[r²SCAN+rVV10] C8H18Si2 (P21/c, #14): formation energy from the elements = -0.15 eV atom⁻¹
[hybrid DFT (HSE06)] KSr2NpO5 (Immm, #71): calculated direct gap E_g^dir = 3.28 eV